{"compound": "Y3ONS2", "space_group": "C2/m", "system": "O vacancy, in the growth that favours it most", "method": "r²SCAN with HSE06 band edges", "remark": "further charges may be stable", "E_form at the VBM (q = +2) [eV]": -3.84, "E_form at the VBM (q = +1) [eV]": -1.87, "E_form at the VBM (q = 0) [eV]": 0.87}